First-principles data

PBEsol gives the (010) surface plane of SrCuInSe3 (#11) (film thickness 4.0 Å) an E_vac − E_VBM of 5.22 eV. r²SCAN gives the (11-20) surface plane of CdGaSbSe (#160) (film thickness 6.5 Å) a theoretical band-gap energy of 1.17 eV.